DFT results

Compound & Space group & Case & Theory & Calculated electronic band gap [eV] & observed \\
\hline
CoCuRuTa & #47 & - & HSE & 0.00 & - \\
AlBiF6 & #148 & - & DFT-LDA & 5.33 & - \\
Br3HgRb & #221 & in the unit cell of CsHgBr3 & optB86b-vdW & 0.00 & - \\
Au8Zn2Al & C2/m & -3% biaxial strain in the (100) plane & HISS & 0.00 & - \\
GeSb4Se7 & P-3m1 & - & HSE & 0.37 & - \\
YTaO4 (yttrium orthotantalate) & #36 & - & DFT-LDA & 3.48 & YTaO4 (phase not stated): optical gap = 5.0 eV (luminescence excitation spectrum) \\
NiCu2 & P-3m1 & - & HSE & 0.00 & - \\
Al2Ir3Mn & #164 & ↑↓↑↓ spin order & DFT-LDA & 0.00 & - \\
hexagonal tantalum diboride & - & [0001], [11-20] shear strain component = +3.6% & HSE12s & 0.00 & unstrained TaB2 (P6/mmm): band gap = 0 eV (metallic, no gap) \\
FeNi4Pt4Ru & #99 & +1.5% biaxial strain in (110), no Poisson relaxation & HSEsol & 0.00 & - \\
CaSb2O6 (calcium metaantimonate) & #123 & - & HSE & 1.46 & CaSb2O6 (layered structure, P-31m): band gap = 3.6 eV \\
W2SSe3 & P3m1 & - & LAK & 1.10 & - \\
C14H4S12 & #2 & under biaxial strain of -2% in the (001) plane & DD-r2SCANH & 2.60 & - \\
Nb7Ta4 & #2 & external pressure of 6 GPa & r²SCAN & 0.00 & - \\
Hf5S6Te4 & #156 & - & r2SCAN+rVV10 & 0.00 & - \\
CSi3 & #156 & - & MN12-SX & 0.00 & - \\
Ag2LiSe4Ta & #82 & - & HSE & 2.00 & - \\
Pt2SSe5Sn & #156 & - & r2SCAN+rVV10 & 0.29 & - \\
BeTe2Zn & #6 & - & HSE & 2.67 & - \\
Sr3Ta2O3S4 & P63 & on the lattice of Ba3Ta2O3S4 & BEEF-vdW & 0.00 & - \\
MgRuCuZn & Pmmm & - & HSE & 0.00 & - \\
CoIrRu4Si2 & #115 & - & HSE & 0.00 & - \\
LiAgHgSiTe4 & Pc & - & HSE & 1.32 & - \\
Cd4HgS4Te & #8 & under biaxial strain of -1.6% in the (001) plane & HSE & 0.93 & - \\